With r2SCAN, we obtain for beta-V<sub>2</sub>N (P-31m) a reflectance at 450 nm of 55 %, a reflectance at 550 nm of 59 %, a reflectance at 633 nm of 59 % and a reflectance at 650 nm of 59 %.